{"compound": "[Zr(C₂O₄)(H₂O)₆]2+ in water", "system": "dodecahedral, singlet, ligand bound by 2 carboxyl O; ligand, in any protonation state: oxalate", "method": "B3LYP-D4/C-PCM with no outer waters", "shortest Zr–O bond distance to the ligand's carboxyl O [Å]": 2.107, "d_max(Zr–O_carboxyl) [Å]": 2.139, "shortest Zr–O(water) distance [Å]": 2.223, "maximum Zr–O distance to coordinated water [Å]": 2.294}
{"compound": "Si(110):H (1 H per top Si)", "system": "etch step (*Si)(*SiH)SiF2 + HF(g) + H2O(g) → (*Si)SiF3 + *SiH2 + H2O(g) (HF breaking the Si-Si chain bond, with H2O as the proton's relay; once the site has reacted with 1 HF), 1.25 nm² cell", "method": "rev-vdW-DF2//r²SCAN+rVV10", "remark": "r2SCAN+rVV10 missed its lab check on barriers; a lower path may exist", "barrier height ΔE‡ above the adsorbed pre-reaction complex [eV]": 1.27, "ΔE‡ measured from the separated reactants [eV]": 0.49, "reverse barrier from the adsorbed products [eV]": 1.29}
{"compound": "gaseous PtMe", "system": "name: methylplatinum", "method": "PBE0-D3(BJ)//ωB97X-D3(BJ)", "remark": "not checked against measurements; includes a large, rough spin-orbit shift", "EA_vert [eV]": 1.35, "adiabatic EA [eV]": 1.39, "vertical electron detachment energy of the anion [eV]": 1.38}
{"compound": "bare TiN(100)", "system": "reaction [C2H5O]* + MoO2Cl2 → Cl* + [C2H5O]MoO2Cl at a full inhibitor layer of ethanol (bound by EtOH → C2H5O* + ½ H2; 6.7 per nm²), less one molecule per cell,, 1.78 nm² cell", "method": "r²SCAN+rVV10", "remark": "not checked against measurements; its electronic state is in doubt", "E(separated products) − E(separated reactants) [eV]": 0.17}
{"compound": "a-HfO₂ (6.7 OH/nm²)", "system": "reaction O-H* + Hf(NMe2)4 → O-Hf(NMe2)3* + HNMe2 (Hf(NMe2)4 = tetrakis(dimethylamido)hafnium) at a full inhibitor layer of hexamethyldisilazane (bound by SiMe3(NHSiMe3) + H* → SiC3H9* + SiC3H11N; 2.5 per nm²), 1.19 nm² cell", "method": "r²SCAN+rVV10", "remark": "not checked against measurements; one patch of a glass that a learned potential made; the top may be a constrained point on the way into the layer", "transition-state energy referenced to the reactants at infinite separation [eV]": 0.73, "barrier height measured from the adsorbed state [eV]": 1.54, "change in transition-state energy due to the inhibitor (inhibited − uninhibited, most favorable site on each) [eV]": 2.79}
{"compound": "the first intermediate in the aqueous cleavage of the Si-Si bond of SiH(SiH3)2-SiH3 (a cluster model of silicon) by water (helped by NH3)", "system": "3 further explicit waters, etchant at 1 mol/L, associative path; at this point: adduct", "method": "B3LYP-D4/C-PCM", "silicon–silicon separation along the bond to the leaving group [Å]": 2.345, "new Si–O bond length [Å]": 1.883, "angle between the newly formed bond and the leaving-group bond [deg]": 92}
{"compound": "(2×2)-O_hcp/Ru(0001) at θ_O = 0.25", "system": "surface Ru atom (bonded to 9 Ru, and to Si of the adsorbate; 1.2 Å below the adsorbate-free surface's top heavy atom) beside reacted Si(nPr)Cl3 (split into C3H7ClSi (on O and Ru) and 2 × Cl (on Ru)), coverage 0.99 per nm²", "method": "PBEsol ΔSCF on r²SCAN+rVV10 geometries", "remark": "its lab check passed, but had no case like this; other products may be lower", "binding energy Eb of the ruthenium 3d5/2 level with respect to the Fermi energy after calibration to one experimental line [eV]": 279.66, "Ru 3d5/2 binding energy shift relative to the substrate peak [eV]": -0.33}
{"compound": "the aqueous cleavage of the Si-Si bond of SiH2F-SiH3 (a cluster model of silicon) by water", "system": "3 further explicit waters, in pure water, an alternative to the lowest path found, associative path", "method": "PBE0-D3(BJ)/SMD//B3LYP-D4", "remark": "this method missed its lab check", "Δ‡G at 25 °C (greatest increase from the reactants or any preceding local minimum) [kJ/mol]": 92.5}
{"compound": "an extra Be atom in hydrogenated amorphous silicon carbonitride (SiCN:H) with 39% H", "system": "charge +1, Fermi level at mid-gap, mean over cells' lowest sites", "method": "DD-PBE0 on r²SCAN geometries", "remark": "not checked against measurements; the glass is a bond-switching model; charge or spin leaves the guest in some cells", "solution energy relative to a free Be atom [eV]": -2.51}
{"compound": "β-Si₃N₄ (0001) facet functionalized with NH₂ at 6.0/nm² and NH at 6.0/nm²", "system": "C atom (in C4H8O; bonded to H, O and C, and to N of the surface) of reacted butanal (turned into C4H10NO (with NH2 from the slab, on Si)), coverage 0.67 per nm²", "method": "r²SCAN+rVV10", "remark": "other products may be lower", "length of the C–H bond [Å]": 1.10, "length of the C–O bond [Å]": 1.40, "r(C-C) [Å]": 1.53, "adsorbate–substrate bond distance d(C–N) [Å]": 1.46, "perpendicular height above the outermost heavy atom of the adsorbate-free substrate [Å]": 1.2}
{"compound": "amorphous Ga-Zn oxide (Ga:Zn = 1:1)", "system": "Ga atom (neighbours O at 1.85, 1.87 and 1.90 Å; nearest metal Zn at 2.98 Å; 1.88 Å from the defect) with the most spin in its sphere at an O vacancy (charge +1; the missing O was bonded to 3 Ga; nearest metals Ga at 1.9 Å, Ga at 2.3 Å, Zn at 2.8 Å, Ga at 3.0 Å and Zn at 3.4 Å)", "method": "LAK on r²SCAN geometries", "remark": "not checked against measurements; a learned potential made the glass; the isotropic part lacks core polarization; this form is never the stable one in HSE06", "⁶⁹Ga isotropic HFC constant [MHz]": 2885, "smallest-magnitude principal value of the ⁶⁹Ga hyperfine tensor [MHz]": 2808, "principal value of A(⁶⁹Ga) with the second-largest magnitude [MHz]": 2809, "principal ⁶⁹Ga hyperfine coupling constant of largest magnitude [MHz]": 3039}
{"compound": "hexagonal cadmium(II) selenide", "system": "Fe incorporated on the Cd sublattice (FeCd)", "method": "DD-RSH-CAM", "remark": "this method missed its lab check", "most positive thermodynamically stable charge state [e]": 1, "lowest stable defect charge state [e]": 0.00}
{"compound": "hafnium(IV) silicate (HfSiO₄)", "space_group": "I4₁/amd", "system": "oxygen–hafnium divacancy (VO–VHf), in its lowest form at each charge", "method": "DD-r²SCAN", "remark": "not checked against measurements", "P_min (q = 0), lowest principal value of the elastic dipole tensor Pij (P > 0 for expansion) [eV]": -5.4, "median of the three elastic dipole tensor eigenvalues for the defect with charge 0 (positive when the crystal tends to expand) [eV]": 9.8, "largest eigenvalue of the defect force-dipole tensor at charge 0 (positive when the defect expands the lattice) [eV]": 21.4}
{"compound": "8 Cl atoms per nm² between two CsCl-type RhAl(110) crystals", "system": "listed from the bottom up, close-packed rows parallel", "method": "PBEsol + Landauer transport", "remark": "the same calculation in r2SCAN missed its lab check on sharp joins of pure metals; an idealized interface", "area-normalized resistance [fΩ m²]": 12.5, "average probability of electron reflection [%]": 84.0, "Landauer conductance divided by cross-sectional area [×10¹⁵ S/m²]": 0.06747}
{"compound": "InGaZnO₄ (amorphous, bare surface)", "system": "C atom (bonded to 3 H and Al; C-Al 2.03 Å) of intact adsorbed AlMe3, coverage 0.86 per nm²", "method": "r²SCAN+rVV10", "remark": "one small patch, and a learned potential made the glass; at best metastable, as a reacted form is lower", "length of the shortest carbon–hydrogen bond [Å]": 1.09, "maximum C–H bond length [Å]": 1.10, "perpendicular height above the outermost heavy atom of the adsorbate-free substrate [Å]": 0.5}
{"compound": "Al₀.₆₇Sc₀.₃₃N:Ga (8.33 cat%), layered hexagonal structure with the layers fixed flat", "system": "stress-free, one quasi-random Al28Sc16Ga4N48 cell", "method": "r²SCAN+rVV10", "lattice constant a [Å]": 3.432, "c-axis length [Å]": 4.311}